GaAs(110) (clean surface), etch step *GaCl2 + Cl2(g) → *GaCl2-Cl + Cl (on 1 As), where Cl is shared with Ga (Cl2 splitting its Cl-Cl bond; once the site has reacted with 2 Cl2), periodic slab with a lateral area of 1.35 nm² / r2SCAN+rVV10 (remark: the molecule first splits at other atoms; the saddle covers only a later part of the step) / Ga-Cl distance at the transition state (a bond that the reaction forms): 2.87 Å / scissile Cl–Cl bond length in the transition-state geometry: 3.64 angstrom